{"compound": "tetragonal Nb₂RuPtSn₂", "space_group": "I4̄2d", "method": "DFT-r2SCAN", "mean on-site force constant Φii of Nb [N/m]": 202, "mean on-site force constant Φii of Ru [N/m]": 245, "mean on-site force constant Φii of Pt [N/m]": 220, "mean on-site force constant Φii of Sn [N/m]": 187}
{"compound": "trigonal SrMn(PO₄)₂", "space_group": "P3̄", "method": "r2SCAN+U", "mean on-site force constant Φii of Sr [N/m]": 58, "mean on-site force constant Φii of Mn [N/m]": 505, "mean on-site force constant Φii of P [N/m]": 965, "mean on-site force constant Φii of O [N/m]": 346}
{"compound": "trigonal InSnSe", "space_group": "P3̄m1", "method": "r2SCAN+rVV10", "mean on-site force constant Φii of In [N/m]": 103, "mean on-site force constant Φii of Sn [N/m]": 161, "mean on-site force constant Φii of Se [N/m]": 85}
{"compound": "9R-cesium nickel fluoride", "method": "r2SCAN+U", "mean on-site force constant Φii of Cs [N/m]": 47, "mean on-site force constant Φii of Ni [N/m]": 220, "mean on-site force constant Φii of F [N/m]": 92}
{"compound": "trigonal Pt₂Al₃", "space_group": "P3̄m1", "method": "DFT-r2SCAN", "mean on-site force constant Φii of Pt [N/m]": 172, "mean on-site force constant Φii of Al [N/m]": 131}
{"compound": "4H-SiC", "space_group": "P63mc", "method": "DFT-r2SCAN", "mean on-site force constant Φii of Si [N/m]": 420, "mean on-site force constant Φii of C [N/m]": 406}
{"compound": "trigonal Bi₂Se₃ (bismuth selenide)", "space_group": "P3̄m1", "method": "r2SCAN+rVV10", "mean on-site force constant Φii of Bi [N/m]": 88, "mean on-site force constant Φii of Se [N/m]": 74}
{"compound": "sillenite Bi₁₂GeO₂₀", "method": "DFT-r2SCAN", "mean on-site force constant Φii of Bi [N/m]": 221, "mean on-site force constant Φii of Ge [N/m]": 531, "mean on-site force constant Φii of O [N/m]": 157}